Computed values

Compound & Symmetry & System & Method & Result \\
\hline
wurtzite zinc(II) selenide & - & [1-100] axis strained uniaxially by +1% & r2SCAN meta-GGA & energy relative to the unstrained cell 0.577 meV/atom; uniaxial stress, positive in tension 0.853 GPa \\
MoSnO$_{4}$ & P2$_{1}$3, No. 198 & +3% biaxial strain parallel to (001) & DD-RSH-CAM & calculated band gap 4.95 eV \\